In4Pb3GeTe4 (Pm) / HSE06+D3(BJ) (remark: doubtful: it includes the strain energy of another functional's geometry) / energy of mixing from InGeTe and InPbTe in the R-3m structure: 0.405 meV/atom
In2PbGeTe2 (Cm) / HSE06+D3(BJ) (remark: doubtful: it includes the strain energy of another functional's geometry) / energy of mixing from InGeTe and InPbTe in the R-3m structure: -3.300 meV/atom
In4PbGe3Te4 (Pm) / r2SCAN (remark: doubtful: it includes the strain energy of another functional's geometry) / energy of mixing from InGeTe and InPbTe in the R-3m structure: -3.491 meV/atom